Within r2SCAN+U, FeLaPbBaO<sub>6</sub> (No. 7) is found to have a volume per atom of 13.9 Å³/atom.